compound & case & theory & remark & ²⁹Si a_iso [MHz] & anisotropic ²⁹Si hyperfine constant b (A∥ = a + 2b) [MHz] \\
\hline
3C-silicon carbide & Si-site Au, 3C polytype, charge +2, spin 1/2, about C3v symmetry, nucleus: Si with 4 C at 1.87 to 1.88 Å, 1.88 Å from the atom with the most spin, mean of 3 alike & r2SCAN on HSE06 geometries & the isotropic part lacks core polarization & 19.2 & 0.34 \\
diamond cubic silicon & pair made of F at an interstitial site and S at a substitutional site, charge 0, spin 1/2, about Cs symmetry, nucleus: Si with 1 S at 2.31 Å and 3 Si at 2.33 to 2.36 Å, 3.96 Å from the atom with the most spin & DD-PBE0 on HSE06 geometries & probably depends on the cell's size; sensitive to the k-mesh; the isotropic part lacks core polarization & -5.79 & -5.43 \\